1. first transition state in the aqueous oxidation of the Ge-H bond of GeH(GeH3)(OH)-H (a cluster model of germanium) by H2O2, 3 further explicit waters, etchant at 1 mol/L, multistep oxidation; at this point: Ge-O forms and 2 H transfers: B3LYP-D4/C-PCM distance between the central Ge and the leaving H 1.542 Å, modulus of the imaginary frequency ωi 181 cm^-1, length of the partially formed Ge-O bond 2.162 Å, entering group–reaction centre–leaving group angle 86 degrees
2. transition state in the aqueous oxidation of the Ge-H bond of GeH2(GeH3)-H (a cluster model of germanium) by H2SO5, 3 further explicit waters, etchant at 1 mol/L, its parts already together, one-step oxidation; at this point: Ge-O forms, H-O forms, Ge-H breaks, O-O breaks and H transfer: B3LYP-D4/C-PCM distance between the central Ge and the leaving H 1.630 Å, modulus of the imaginary frequency ωi 784 cm^-1, length of the partially formed Ge-O bond 3.019 Å, entering group–reaction centre–leaving group angle 9 degrees
3. second transition state in the aqueous cleavage of the Ge-H bond of GeH(GeH3)2-H (a cluster model of germanium) by NH2O⁻, 3 further explicit waters, etchant at 1 mol/L, associative path; at this point: Ge-H breaks and 2 H transfers: B3LYP-D4/C-PCM distance between the central Ge and the leaving H 2.193 Å, modulus of the imaginary frequency ωi 807 cm^-1